With HSE06+rVV10 on r²SCAN+rVV10 geometries, we obtain for lone ruthenium adatom on suspended monolayer graphene with a single C vacancy whose 3 bordering atoms are all nitrogen substitutionals (remark: not checked against measurements) a permeation barrier across the sheet, referenced to the landing site of 3.44 eV.